Formula & Symmetry & Case & Method & Remark & Result \\
\hline
Co2Ni3Pt3Al4 & Pm & (1,1) superlattice & r2SCAN & - & N(E) within ~0.4 eV of EF 0.584 states/eV per atom; electron spin polarization in an energy window around EF -29.33 %; largest local spin magnetic moment μ_spin 1.709 Bohr magnetons \\
ZrNbC & P-3m1 & (2,2) superlattice & r2SCAN & - & N(E) within ~0.4 eV of EF 0.678 states/eV per atom \\
Hf2CoNi & Amm2 & - & OFR2 & - & N(E) within ~0.4 eV of EF 0.754 states/eV per atom \\
LaPd2SbAs & P4/nmm & - & PBEsol & - & N(E) within ~0.4 eV of EF 0.367 states/eV per atom \\
ScGaGeTe & P2/m & (1,1) superlattice & LDA & - & N(E) within ~0.4 eV of EF 0.455 states/eV per atom \\
ordered Sc2Sn0.5Ge0.5S & P2/m & (1,1) superlattice & r2SCAN & - & N(E) within ~0.4 eV of EF 0.577 states/eV per atom \\
ZnRuPt3 & P2/c & 2 + 2 superlattice & r2SCAN & - & N(E) within ~0.4 eV of EF 0.954 states/eV per atom \\
Au4AgIn & Cmmm & - & WC & - & N(E) within ~0.4 eV of EF 0.300 states/eV per atom \\
ordered Zr0.5Ti0.5PtSi2 & C2/m & (2,2) superlattice & HSE06 & - & N(E) within ~0.4 eV of EF 0.206 states/eV per atom \\
MnCoN2 & P-4m2 & (1,1) superlattice & HSE06 & - & N(E) within ~0.4 eV of EF 0.306 states/eV per atom \\
ScCu2Ag2Sn & Imm2 & 1 + 1 superlattice & PBEsol & - & N(E) within ~0.4 eV of EF 0.552 states/eV per atom \\
CoAlSi & P4/nmm & - & SOGGA11 & - & N(E) within ~0.4 eV of EF 0.568 states/eV per atom \\
ZrTiGaC & Pm & 1 + 1 superlattice & HSE06 & - & N(E) within ~0.4 eV of EF 0.295 states/eV per atom \\
Ni2GaSnAl & P2/m & 1 + 1 superlattice & vdW-DF2 & - & N(E) within ~0.4 eV of EF 0.269 states/eV per atom \\
VWIr4 & P2/m & (1,1) superlattice & HSE06 & - & N(E) within ~0.4 eV of EF 0.691 states/eV per atom \\
Cu4NiAg & Amm2 & - & PBEsol & - & N(E) within ~0.4 eV of EF 0.448 states/eV per atom \\
LaNiSnGe & Cmcm & - & r2SCAN & - & N(E) within ~0.4 eV of EF 0.411 states/eV per atom \\
LaCd3 & Fm-3m & - & M11-L & - & N(E) within ~0.4 eV of EF 0.353 states/eV per atom \\
Ta4ReWCr2 & Pmm2 & - & HSE06 & - & N(E) within ~0.4 eV of EF 0.573 states/eV per atom \\
ordered ZrTaSe0.5S0.5Te3 & P3m1 & (2,2) superlattice & rev-vdW-DF2 & - & N(E) within ~0.4 eV of EF 0.464 states/eV per atom \\
TiVB2 & Pmc2_1 & (2,2) superlattice & TPSS & - & N(E) within ~0.4 eV of EF 0.428 states/eV per atom \\
Au & Im-3m & - & LDA & - & N(E) within ~0.4 eV of EF 0.267 states/eV per atom \\
VSe2 & P-3m1 & - & rev-vdW-DF2 & not the ground state; doubtful & N(E) within ~0.4 eV of EF 0.681 states/eV per atom \\
Ta3W3Au2 & R32 & (1,1) superlattice & LDA & - & N(E) within ~0.4 eV of EF 1.045 states/eV per atom \\